Computed values

| Compound | Space group | observed | Functional | Remark | Formation enthalpy [eV per atom] |
|---|---|---|---|---|---|
| LaScAg2F8 | I4/mmm | - | r²SCAN+D3(BJ)-ATM | - | -3.2 |
| MnCo2Al3 | Cmmm | - | r²SCAN | not the ground state | -0.4 |
| PdAuTiMg | F-43m, No. 216 | - | PET-MAD-S 1.6 (machine-learned potential) | - | -0.5 |
| GaInS$_{2}$Te | Cc, No. 9 | - | HSE | - | -0.6 |
| SnLi$_{2}$GeS$_{4}$ | I-42m, No. 121 | - | PET-OMat-S (machine-learned potential) | - | -0.8 |
| RuCaBa$_{2}$Se$_{6}$ | I4/m, No. 87 | - | HSE | doubtful: it includes the strain energy of another functional's geometry | -1.3 |
| Ta3Ir | Pm-3n | - | HSE | - | -0.6 |
| GaPO$_{4}$ | F-43m, No. 216 | GaPO4 (trigonal, P3121): formation enthalpy = -1413 kJ/mol | RPA@r²SCAN | - | -2.2 |
| RbKAuAs | Amm2 | - | WC | doubtful: it includes the strain energy of another functional's geometry | -0.5 |
| SnCdPb$_{2}$Se$_{4}$ | R3m, No. 160 | - | SCAN | doubtful: it includes the strain energy of another functional's geometry | -0.5 |
| Rh$_{2}$RuHfB | P4/mmm, No. 123 | - | HSE | doubtful: it includes the strain energy of another functional's geometry | -0.9 |
| InHg$_{2}$AgS$_{4}$ | Cm, No. 8 | - | PET-OMat-S (machine-learned potential) | - | -0.3 |
| MgCd2Hg2Se5 | I-4m2 | - | r²SCAN | - | -0.7 |
| AlGaBAs$_{3}$ | P3m1, No. 156 | - | r²SCAN | - | -0.2 |
| AlLu | Pm-3m, No. 221 | - | r²SCAN | - | -0.4 |
| Zn$_{3}$La$_{2}$Sc | P4/mmm, No. 123 | - | DFT-LDA | - | -0.3 |
| BaLaPd2As2 | P-3m1 | - | GGA-PBEsol | - | -1.1 |
| AlGa$_{2}$In$_{3}$Sb$_{6}$ | P-4m2, No. 115 | - | DFT-LDA | - | -0.1 |
| Fr2AuScBr2Cl4 | I4/mmm | - | GGA-PBEsol | - | -1.6 |
| In$_{2}$SrBa$_{2}$P$_{4}$ | C2/m, No. 12 | - | GGA-PBEsol | - | -0.8 |
| AlGa$_{2}$N$_{2}$Sb | P3m1, No. 156 | - | GGA-PBEsol | - | -0.5 |
| WTiZr | Imma, No. 74 | - | SCAN | doubtful: it includes the strain energy of another functional's geometry | 0.0 |
| Sc$_{2}$Te | I4/mmm, No. 139 | - | HSE | - | -0.9 |
| ZnGeN$_{2}$ | P6$_{3}$/mmc, No. 194 | - | GGA-PBEsol | - | 0.7 |
| stannite Cu2HgSiTe4 | I-42m | - | OFR2 | - | -0.1 |
| Bi$_{4}$SeTe$_{5}$ | C2/m, No. 12 | - | PET-OMat-S (machine-learned potential) | - | -0.2 |
| Zn$_{3}$Hg$_{4}$CdS$_{8}$ | P3m1, No. 156 | - | PET-OMat-S (machine-learned potential) | - | -0.4 |
| HgCd$_{3}$S$_{2}$Se$_{2}$ | R3m, No. 160 | - | optB86b-vdW | doubtful: it includes the strain energy of another functional's geometry | -0.5 |
| ScInAl2O6 | P-3m1 | - | GGA-PBEsol | - | -2.9 |
| Au$_{3}$Zr$_{2}$Al | P4/mmm, No. 123 | - | GGA-PBEsol | - | -0.5 |
| InAl5As3Bi3 | P3m1 | - | r²SCAN+D3(BJ) | doubtful: it includes the strain energy of another functional's geometry | -0.2 |
| AlGaIn4N6 | Pm, #6 | - | HSE | - | -0.2 |